First-principles data

* bare Ir(111) surface, Nb atom (bonded to 5 Cl, and to 3 Ir of the surface) of intact adsorbed NbCl5, adsorbate coverage of 0.98 per nm²: PBEsol ΔSCF on r2SCAN+rVV10 geometries (remark: its lab check passed, but had no case like this; its calibration, in a metal, may not carry over; less sure for a transition metal in a compound) EB(Nb 3d5/2) (EF = 0, calibrated to one experimental line) 204.55 eV